Computed values

r²SCAN+rVV10 gives CrSnO<sub>2</sub> [R-3m] a mean density of states in a window of roughly ±0.4 eV centred on E<sub>F</sub> of 0.116 states/eV per atom, a degree of spin polarisation around E<sub>F</sub> of -0.23 % and a largest local magnetic moment (spin contribution) of 2.627 Bohr magnetons.

PBEsol gives Ni<sub>3</sub>Ge<sub>4</sub> [C2/m] a θ<sub>D</sub>^el of 382.8 K.